monoclinic LaFeSi₂ [P2₁/m], neutral interstitial B atom, 32-atom cell by DFT-PBEsol -> mean density of states in a window of roughly ±0.4 eV centred on EF 0.541 states/eV per atom
tetragonal CuHf₂Bi₃ [P4̄m2] by MS1 -> mean density of states in a window of roughly ±0.4 eV centred on EF 0.568 states/eV per atom
W2RuCuAl4 [Pmm2], neutral Cu-on-W antisite (14-fold site), 32-atom cell by DFT (LDA) -> mean density of states in a window of roughly ±0.4 eV centred on EF 0.471 states/eV per atom
trigonal Ti₃Ta₃C₄Si₂ [P3̄m1] by optB88-vdW -> mean density of states in a window of roughly ±0.4 eV centred on EF 0.351 states/eV per atom
orthorhombic ZrFe₂OsB₂ [Cmmm] by DFT-HSE06 -> mean density of states in a window of roughly ±0.4 eV centred on EF 0.266 states/eV per atom, spin polarization near the Fermi level 17.69 %, maximum site-projected spin moment 2.523 μB
trigonal NbW₂MoTe₈ [P3m1], neutral Nb antisite on the Te site (site 4 of 8), 36-atom cell by DFT-r2SCAN -> mean density of states in a window of roughly ±0.4 eV centred on EF 0.319 states/eV per atom
orthorhombic ScHfAg [Pnma] by DFT-PBEsol -> mean density of states in a window of roughly ±0.4 eV centred on EF 1.009 states/eV per atom
CuZnAs [P63mc], (11-20) surface, 6.2 Å film by r²SCAN+SOC -> mean density of states in a window of roughly ±0.4 eV centred on EF 0.157 states/eV per atom
orthorhombic ordered LaAs₀.₈Sb₀.₂ [Immm], Ge incorporated on the As sublattice (site 1 of 2), 1 in 12 by BEEF-vdW -> mean density of states in a window of roughly ±0.4 eV centred on EF 0.375 states/eV per atom
tetragonal Mn₂Pt₉Sn [P4/mmm] by DFT (LDA) -> mean density of states in a window of roughly ±0.4 eV centred on EF 0.757 states/eV per atom, spin polarization near the Fermi level 30.66 %, maximum site-projected spin moment 3.578 μB
SrZn2Al6 [P4/mmm], Ca substituting for Sr, 1 in 4 by optB88-vdW (remark: doubtful) -> mean density of states in a window of roughly ±0.4 eV centred on EF 0.403 states/eV per atom
NiO2F [C2221], neutral O interstitial, 32-atom cell by DFT-PBEsol (remark: doubtful) -> mean density of states in a window of roughly ±0.4 eV centred on EF 0.394 states/eV per atom, spin polarization near the Fermi level -0.51 %, net spin magnetic moment per cell 0.420 μB, maximum site-projected spin moment 0.812 μB